Computed values

Compound & Symmetry & Case & Theory & Remark & Isotropic HFCC of magnesium-25 [MHz] & Anisotropic ²⁵Mg hyperfine coupling constant b (A∥ = a + 2b) [MHz] \\
\hline
MgO & Fm-3m & vacancy of O, charge +1, spin 1/2, about Oh symmetry, nucleus: Mg with 6 O at 2.09 to 2.14 Å, 2.91 Å from the atom with the most spin, mean of 24 alike & DD-PBE0 on HSE06 geometries & the isotropic part lacks core polarization & -0.36 & -0.05 \\